Simulation summary

Crystal  Symmetry  System  Method  Remark  Result  lab value
TiWRuCo3  R3m  -  r2SCAN  -  near-Fermi-level density of states (DOS, window half-width ≈ 0.2 eV) 0.967 states/eV per atom; spin polarisation near the Fermi level -7.57 %; largest local magnetic moment (spin contribution) 1.727 μ_B  -
Mn (manganese)  No. 229  under 10 GPa pressure  PBEsol+SOC  -  near-Fermi-level density of states (DOS, window half-width ≈ 0.2 eV) 1.948 states/eV per atom; largest local magnetic moment (spin contribution) 0.532 μ_B; maximum absolute local orbital moment 0.000 μ_B; enthalpy with the P63/mmc phase taken as zero 108.6 meV per atom  Mn (α (A12), I-43m) at ambient pressure: ordered moment 0.5 μB (for Mn, 24g1 site)
Ru7Rh2Ni  No. 156  (0001) biaxial strain, ε∥ = -4.5%, ε⊥ = 0  optB86b-vdW  -  near-Fermi-level density of states (DOS, window half-width ≈ 0.2 eV) 0.897 states/eV per atom  -
Rh5Sn3  No. 65  -  WC  -  near-Fermi-level density of states (DOS, window half-width ≈ 0.2 eV) 0.564 states/eV per atom  -
MoMnCu6  No. 187  lattice parameters set to MoMnCo6 values  PBEsol  -  near-Fermi-level density of states (DOS, window half-width ≈ 0.2 eV) 0.694 states/eV per atom; spin polarisation near the Fermi level -19.36 %; largest local magnetic moment (spin contribution) 3.322 μ_B  -
Zr2Al3  No. 43  under biaxial strain of -2% in the (001) plane  MS-B86bl  -  near-Fermi-level density of states (DOS, window half-width ≈ 0.2 eV) 0.519 states/eV per atom; total energy per atom referenced to zero strain 11.42 meV per atom; average in-plane stress (tensile positive) -5.056 GPa  -
Ba2WGaO6  Fm-3m  -  LDA  -  near-Fermi-level density of states (DOS, window half-width ≈ 0.2 eV) 0.594 states/eV per atom  -
NiAs-type titanium monotelluride  No. 194  under 4.5 GPa pressure  r2SCAN+D3(BJ)-ATM  -  near-Fermi-level density of states (DOS, window half-width ≈ 0.2 eV) 0.606 states/eV per atom; average band velocity magnitude at EF 2.190 10⁵ m/s  -
TaW4Cr4  I4/mmm  -2% biaxial strain in the (001) plane  PBEsol  -  near-Fermi-level density of states (DOS, window half-width ≈ 0.2 eV) 0.537 states/eV per atom; total energy per atom referenced to zero strain 18.38 meV per atom; average in-plane stress (tensile positive) -10.96 GPa  -
Hf2Pb  No. 140  -  PBEsol  doubtful  near-Fermi-level density of states (DOS, window half-width ≈ 0.2 eV) 0.359 states/eV per atom  -
CuO2  R-3m  -  LDA  -  near-Fermi-level density of states (DOS, window half-width ≈ 0.2 eV) 0.843 states/eV per atom; average band velocity magnitude at EF 2.400 10⁵ m/s  -
TaFe2S4  No. 8  lattice parameters set to VFe2S4 values  BEEF-vdW  doubtful: the cells may be in different spin or electronic states, so their differences needn't come from the stated change  near-Fermi-level density of states (DOS, window half-width ≈ 0.2 eV) 0.562 states/eV per atom  -
ZrRuCoAl  No. 216  -  r2SCAN  -  near-Fermi-level density of states (DOS, window half-width ≈ 0.2 eV) 0.082 states/eV per atom; arithmetic mean of the Voigt and Reuss shear moduli 107.3 GPa; Young's modulus E in the Hill approximation 271.6 GPa; C11 348.6 GPa; C12 115.7 GPa; C44 101.5 GPa  -
LaZn3Al  I4mm  at 2 GPa  PBEsol  -  near-Fermi-level density of states (DOS, window half-width ≈ 0.2 eV) 0.437 states/eV per atom  -
Y3AlN  Pm-3m  -  r2SCAN  -  near-Fermi-level density of states (DOS, window half-width ≈ 0.2 eV) 0.399 states/eV per atom; arithmetic mean of the Voigt and Reuss shear moduli 72.16 GPa; Young's modulus E in the Hill approximation 172.2 GPa; C11 194.2 GPa; C12 43.37 GPa; C44 70.06 GPa  -
NbRu5Al4  No. 123  under 5 GPa pressure  LAK  -  near-Fermi-level density of states (DOS, window half-width ≈ 0.2 eV) 0.550 states/eV per atom  -
WP2  Cmc21  +1.2% shear strain between [100] and [001]  r2SCAN  -  near-Fermi-level density of states (DOS, window half-width ≈ 0.2 eV) 0.167 states/eV per atom; total energy per atom referenced to zero strain 1.097 meV per atom; shear stress τ 1.974 GPa  -
TiMoRu2  No. 123  under biaxial strain of +1.6% in the (100) plane  TPSS  doubtful: the average over energy may be far from the value at the Fermi level itself, and can even change the other way  near-Fermi-level density of states (DOS, window half-width ≈ 0.2 eV) 0.766 states/eV per atom  -
La2Ag3Pd  Pmm2  on the lattice of La2Ag3Ni  HSE06  -  near-Fermi-level density of states (DOS, window half-width ≈ 0.2 eV) 0.596 states/eV per atom  -
NaDySSe  No. 160  -  PBEsol+SOC  -  near-Fermi-level density of states (DOS, window half-width ≈ 0.2 eV) 1.383 states/eV per atom; largest local magnetic moment (spin contribution) 4.663 μ_B; maximum absolute local orbital moment 2.990 μ_B  -
RhCu  No. 141  -  PBEsol  -  near-Fermi-level density of states (DOS, window half-width ≈ 0.2 eV) 1.356 states/eV per atom; average band velocity magnitude at EF 2.130 10⁵ m/s  -
Bi3S4  C2/m  -  rev-vdW-DF2  -  near-Fermi-level density of states (DOS, window half-width ≈ 0.2 eV) 0.281 states/eV per atom  -
NiV2Ge2  No. 12  -  AM05  doubtful: the average over energy may be far from the value at the Fermi level itself, and can even change the other way  near-Fermi-level density of states (DOS, window half-width ≈ 0.2 eV) 0.747 states/eV per atom  -
Nb2Ag  No. 129  -  optPBE-vdW  -  near-Fermi-level density of states (DOS, window half-width ≈ 0.2 eV) 0.912 states/eV per atom  -